Computed values

compound; space group; case; method; result
SnGe4Si7; #156; biaxial ε∥ = -1.5%, (0001) plane; PET-OMat-S (machine-learned potential); "E_strained − E_unstrained 5.147 meV/atom; direction-averaged in-plane stress σip (positive for tension) -2.479 GPa"
SiP2O6F2; #147; biaxial ε∥ = -1.5%, (0001) plane; r²SCAN+D3(BJ); "E_strained − E_unstrained 2.759 meV/atom; direction-averaged in-plane stress σip (positive for tension) -2.264 GPa"
RhSnTe; #14; biaxial ε∥ = -3%, (010) plane; MACE-MPA-0 (machine-learned potential); "E_strained − E_unstrained 20.18 meV/atom; direction-averaged in-plane stress σip (positive for tension) -4.905 GPa"
CdHg4SeTe4; #44; biaxial ε∥ = -2%, (001) plane; r²SCANh; "E_strained − E_unstrained 3.561 meV/atom; direction-averaged in-plane stress σip (positive for tension) -0.844 GPa"
CaPt2GaPb; #129; biaxial ε∥ = -1.6%, (001) plane; PET-MAD-S 1.6 (machine-learned potential); "E_strained − E_unstrained 1.654 meV/atom; direction-averaged in-plane stress σip (positive for tension) -0.888 GPa"
CaMn2P2; #139; biaxial ε∥ = +1%, (001) plane; MACE-MPA-0 (machine-learned potential); "E_strained − E_unstrained 2.041 meV/atom; direction-averaged in-plane stress σip (positive for tension) 2.180 GPa"
μ-Ta7Co6; -; biaxial ε∥ = -1%, (0001) plane; SevenNet-l3i5 (machine-learned potential); "E_strained − E_unstrained 2.857 meV/atom; direction-averaged in-plane stress σip (positive for tension) -3.197 GPa"
NaInHfF6; #149; biaxial ε∥ = +3%, (10-10) plane; r2SCAN meta-GGA; "E_strained − E_unstrained 1.700 meV/atom; direction-averaged in-plane stress σip (positive for tension) 0.763 GPa"
SnSi4Ge4C; #8; biaxial ε∥ = +2.25%, (100) plane; PET-OMat-S (machine-learned potential); "E_strained − E_unstrained 9.835 meV/atom; direction-averaged in-plane stress σip (positive for tension) 3.351 GPa"
Rb2MnFeC6N6; #225; -1% [111] uniaxial strain; PET-OMat-S (machine-learned potential); "E_strained − E_unstrained 0.055 meV/atom; stress along the uniaxial loading direction (positive for tension) -0.226 GPa"
Hf4AgIn3; #139; biaxial ε∥ = +1%, (100) plane; PET-OMat-S (machine-learned potential); "E_strained − E_unstrained 1.412 meV/atom; direction-averaged in-plane stress σip (positive for tension) 0.985 GPa"
Ti3Re8Al; P3m1; -3% biaxial strain in the (0001) plane; PET-OMat-S (machine-learned potential); "E_strained − E_unstrained 34.07 meV/atom; direction-averaged in-plane stress σip (positive for tension) -11.71 GPa"
Au7Cu2In2; Immm; +1.5% biaxial strain in the (001) plane; PET-OMAD-S (machine-learned potential); "E_strained − E_unstrained 2.932 meV/atom; direction-averaged in-plane stress σip (positive for tension) 1.756 GPa"
Hg4SSe2Te; #160; biaxial ε∥ = +1.5%, (10-10) plane; SevenNet-0 (machine-learned potential); "E_strained − E_unstrained 1.974 meV/atom; direction-averaged in-plane stress σip (positive for tension) 0.679 GPa"
FeRh4AuGa2; #123; biaxial ε∥ = +3%, (001) plane; DFT (PBEsol); "E_strained − E_unstrained 0.742 meV/atom; direction-averaged in-plane stress σip (positive for tension) 0.206 GPa"
CdGa4As4Se; #160; +2% [11-20] uniaxial strain; r2SCAN meta-GGA; "E_strained − E_unstrained 2.774 meV/atom; stress along the uniaxial loading direction (positive for tension) 1.942 GPa"
InAl5P3Sb3; #156; +1.6% biaxial strain parallel to (0001), zero out-of-plane strain; r2SCAN meta-GGA; "E_strained − E_unstrained 6.066 meV/atom; direction-averaged in-plane stress σip (positive for tension) 2.315 GPa"
GeBi2Te4; #166; biaxial ε∥ = -1%, (10-10) plane; GFN1-xTB (tight binding); "E_strained − E_unstrained 1.164 meV/atom; direction-averaged in-plane stress σip (positive for tension) -0.654 GPa"
RhPdNi2Ge2; P4mm; +1.5% uniaxial strain along [100], other dimensions held; MACE-MPA-0 (machine-learned potential); "E_strained − E_unstrained 1.824 meV/atom; stress along the uniaxial loading direction (positive for tension) 2.849 GPa"
RbYIn2Br6; #146; biaxial ε∥ = -1.6%, (10-10) plane; SevenNet-l3i5 (machine-learned potential); "E_strained − E_unstrained 0.116 meV/atom; direction-averaged in-plane stress σip (positive for tension) -0.011 GPa"
Pt3AuZn4; P4/mmm; +1% uniaxial strain along [100]; MACE-MPA-0 (machine-learned potential); "E_strained − E_unstrained 0.601 meV/atom; stress along the uniaxial loading direction (positive for tension) 1.254 GPa"
Sc2Nb2Fe2SiGe3; #8; biaxial ε∥ = +0.75%, (100) plane; PET-MAD-S 1.6 (machine-learned potential); "E_strained − E_unstrained 1.288 meV/atom; direction-averaged in-plane stress σip (positive for tension) 1.711 GPa"
K4NiPdS4; #12; biaxial ε∥ = -2.4%, (001) plane; r2SCAN meta-GGA; "E_strained − E_unstrained 5.768 meV/atom; direction-averaged in-plane stress σip (positive for tension) -1.623 GPa"
BaNiO2; #63; biaxial ε∥ = +0.8%, (100) plane; MACE-MPA-0 (machine-learned potential); "E_strained − E_unstrained 1.106 meV/atom; direction-averaged in-plane stress σip (positive for tension) 1.306 GPa"